Calculated properties

DFT-r2SCAN run on amorphous oxide with a metal composition of In:Ga:Zn = 1:2:1, In atom (neighbours O at 2.08, 2.10, 2.15, 2.20, 2.36 and 2.54 Å; nearest metal Ga at 3.06 Å; 4.1 Å from the defect) at an O vacancy holding one H (charge 0; as H on metal; the missing O was bonded to 1 In, 1 Ga and 1 Zn; nearest metals Zn at 1.7 Å, Ga at 2.0 Å, In at 2.6 Å, Ga at 3.1 Å and Ga at 3.3 Å) (remark: not checked against measurements; a learned potential made the glass; it may ionize in a larger cell; this method's Ga and In couplings were 30 to 70% too small in two measured radicals; the isotropic part lacks core polarization; this form is never the stable one in HSE06) finished: ¹¹⁵In Fermi contact hyperfine coupling = 83.3 MHz, principal value of A(¹¹⁵In) with the smallest magnitude = 82.6 MHz, principal hyperfine parameter Aii of ¹¹⁵In (second largest in magnitude) = 82.9 MHz, strongest principal hyperfine coupling to the indium-115 nucleus = 84.4 MHz
HSE06 on r2SCAN geometries run on amorphous oxide with a metal composition of In:Ga:Zn = 1:1:4, In atom (neighbours O at 2.03, 2.15, 2.19 and 2.26 Å; H at 1.78 Å; nearest metal Zn at 3.00 Å; 1.78 Å from the defect) at an O vacancy with one H 2.5 Å away (charge 0; as H on metal; the missing O was bonded to 1 In, 1 Ga and 2 Zn; the metals nearest to the vacant site are Ga at 1.8 Å, Zn at 2.1 Å, In at 2.4 Å, Zn at 2.5 Å and Ga at 3.3 Å) (remark: not checked against measurements; a learned potential made the glass; this method's Ga and In couplings were 30 to 70% too small in two measured radicals; the isotropic part lacks core polarization; this form is never the stable one in HSE06) finished: ¹¹⁵In Fermi contact hyperfine coupling = -54.1 MHz, principal value of A(¹¹⁵In) with the smallest magnitude = -46.5 MHz, principal hyperfine parameter Aii of ¹¹⁵In (second largest in magnitude) = -56.7 MHz, strongest principal hyperfine coupling to the indium-115 nucleus = -59.1 MHz
DFT-r2SCAN run on In-Ga-O in the amorphous phase (In:Ga at. ratio 1:1), In atom (neighbours O at 2.05, 2.05, 2.05 and 2.07 Å; nearest metal Ga at 3.16 Å; 4.93 Å from the defect) at an O vacancy with one H 3.1 Å away (charge 0; as H on metal; the missing O was bonded to 1 In and 2 Ga; the metals nearest to the vacant site are Ga at 1.9 Å, Ga at 2.2 Å, In at 2.2 Å, Ga at 2.6 Å and Ga at 3.5 Å) (remark: not checked against measurements; a learned potential made the glass; it may ionize in a larger cell; this method's Ga and In couplings were 30 to 70% too small in two measured radicals; the isotropic part lacks core polarization; this form is never the stable one in HSE06) finished: ¹¹⁵In Fermi contact hyperfine coupling = 84.8 MHz, principal value of A(¹¹⁵In) with the smallest magnitude = 84.3 MHz, principal hyperfine parameter Aii of ¹¹⁵In (second largest in magnitude) = 84.4 MHz, strongest principal hyperfine coupling to the indium-115 nucleus = 85.6 MHz
HSE06 on r2SCAN geometries run on amorphous phase of InGaZnO₄ (3 K/ps quench), In atom (neighbours O at 2.09, 2.19, 2.20 and 2.34 Å; H at 2.02 Å; nearest metal Ga at 3.07 Å; 2.02 Å from the defect) with the most spin in its sphere at an O vacancy with one H 4.1 Å away (charge 0; as H on metal; the missing O was bonded to 1 In, 1 Ga and 1 Zn; the metals nearest to the vacant site are In at 2.2 Å, Zn at 2.3 Å, In at 2.5 Å, Zn at 2.5 Å and Zn at 3.2 Å) (remark: not checked against measurements; a learned potential made the glass; the structure isn't a minimum in HSE06; it may ionize in a larger cell; this method's Ga and In couplings were 30 to 70% too small in two measured radicals; the isotropic part lacks core polarization; this form is never the stable one in HSE06) finished: ¹¹⁵In Fermi contact hyperfine coupling = 2492 MHz, principal value of A(¹¹⁵In) with the smallest magnitude = 2434 MHz, principal hyperfine parameter Aii of ¹¹⁵In (second largest in magnitude) = 2437 MHz, strongest principal hyperfine coupling to the indium-115 nucleus = 2606 MHz
HSE06 on r2SCAN geometries run on In-Ga-O in the amorphous phase (In:Ga at. ratio 1:2), In atom (neighbours O at 2.04, 2.04, 2.07 and 2.17 Å; nearest metal Ga at 3.10 Å; 4.2 Å from the defect) at an O vacancy holding one H (charge 0; as H on metal; the missing O was bonded to 1 In and 2 Ga; nearest metals Ga at 1.8 Å, In at 2.2 Å, Ga at 2.3 Å, Ga at 3.3 Å and Ga at 3.7 Å) (remark: not checked against measurements; a learned potential made the glass; this method's Ga and In couplings were 30 to 70% too small in two measured radicals; the isotropic part lacks core polarization; this form is never the stable one in HSE06) finished: ¹¹⁵In Fermi contact hyperfine coupling = 56.1 MHz, principal value of A(¹¹⁵In) with the smallest magnitude = 54.9 MHz, principal hyperfine parameter Aii of ¹¹⁵In (second largest in magnitude) = 55.0 MHz, strongest principal hyperfine coupling to the indium-115 nucleus = 58.4 MHz
LAK on r2SCAN geometries run on amorphous oxide with a metal composition of In:Ga:Zn = 2:3:1, In atom (neighbours O at 2.07, 2.12, 2.15, 2.16 and 2.44 Å; H at 2.07 Å; nearest metal Zn at 3.00 Å; 2.07 Å from the defect) at an O vacancy with one H 2.3 Å away (charge 0; as H on metal; the missing O was bonded to 2 In and 1 Ga; the metals nearest to the vacant site are Ga at 1.7 Å, In at 1.8 Å, In at 2.5 Å, Ga at 2.9 Å and Zn at 3.1 Å) (remark: not checked against measurements; a learned potential made the glass; the isotropic part lacks core polarization; this form is never the stable one in HSE06) finished: ¹¹⁵In Fermi contact hyperfine coupling = 281 MHz, principal value of A(¹¹⁵In) with the smallest magnitude = 255 MHz, principal hyperfine parameter Aii of ¹¹⁵In (second largest in magnitude) = 257 MHz, strongest principal hyperfine coupling to the indium-115 nucleus = 329 MHz